Calculated properties

isotropic Eliashberg theory in r2SCAN run on SnNb2ZrH6 [I4/mmm, tetragonal] finished: r2SCAN-based critical temperature within the isotropic Migdal–Eliashberg formalism = 4.5 K
r2SCAN+rVV10 run on Hf4Ga3N4Cl4 [P-1, triclinic] finished: volumetric mass density = 6.84 g/cm^3, energy above the lowest-energy combination of other phases = 59 meV atom⁻¹, cohesive energy (E_coh) = 5.72 eV/atom, total density of states (TDOS) at E_F = 0.09 per eV per atom
DFT (r2SCAN) run on Cr4C3N [Fmm2], (113) surface, no spin finished: specific surface energy = 3.86 J/m2
DFT-PBEsol run on LaPr4Ga [P-3m1] finished: volume per atom = 32.0 Å³ per atom
DFT (r2SCAN) run on Zn5Hf [F-43m, cubic] finished: volume per atom = 15.5 Å³ per atom
hybrid DFT (HSE06) run on ordered Sr4Sb2Se0.5S0.5 [I-4, tetragonal] finished: calculated band gap E_g = 1.70 eV
r2SCAN+rVV10 run on BP [R3m, rhombohedral], (11-20) facet finished: specific surface energy = 2.08 J/m2
DFT (r2SCAN) run on FeMn4S5 [P4/nmm, tetragonal] finished: shear modulus G = 40 GPa, Young's modulus = 100 GPa
DFT (r2SCAN) run on Ga2TeSeCl2 [P2_1, monoclinic] finished: shear modulus G = 11 GPa, Young's modulus = 26 GPa
r2SCANh run on Hf6Ga12ScLa6Ca6SbO48 [R-3, rhombohedral] finished: calculated band gap E_g = 2.75 eV
hybrid DFT (HSE06) run on Co3FeW2Ti2CaNaAs6 [Pm, monoclinic] finished: calculated band gap E_g = 0.92 eV
hybrid DFT (HSE06) run on Sn2MgO5 [Cc, monoclinic] finished: calculated minimum vertical gap between the valence and conduction bands = 3.90 eV, volumetric mass density = 5.99 g/cm^3, energy above the lowest-energy combination of other phases = 39 meV atom⁻¹
DFT (r2SCAN) run on Fe3Co2 [R-3m] finished: 1/α at 30.4 nm (TDDFT) = 15.9 nm, 1/α at 58.4 nm (TDDFT) = 6.8 nm, reflectance at a wavelength of 30.4 nm from time-dependent density functional theory = 0.96 %, reflectance at a wavelength of 58.4 nm from time-dependent density functional theory = 12.7 %
isotropic Eliashberg theory in r2SCAN run on Tc8Zr3Mg [P3m1, trigonal], spin-orbit: if heavy finished: isotropic Eliashberg T_c = 12.6 K
r2SCAN+rVV10 run on ordered Hg0.25Cd0.75Se [P-43m, cubic], (110) facet finished: specific surface energy = 0.43 J/m2
Boltzmann equation in r2SCAN+U run on BaNiO3 [P63cm], temperature: 300 finished: r2SCAN+U BTE lattice thermal conductivity κ_lat at 300 K, averaged over x, y and z = 14.81 W/m·K, lattice thermal conductivity κ_l along the lowest-conductivity direction, calculated with r²SCAN+U at 300 K = 2.63 W/m·K, lattice thermal conductivity anisotropy κ_max/κ_min at 300 K (r2SCAN+U) = 14.9, mean fractional phonon linewidth ⟨Γ/ω⟩ at T = 300 K from r²SCAN+U = 1.4 %, off-diagonal share of the phonon thermal conductivity at 300 K in an r2SCAN+U BTE calculation = 5.00 %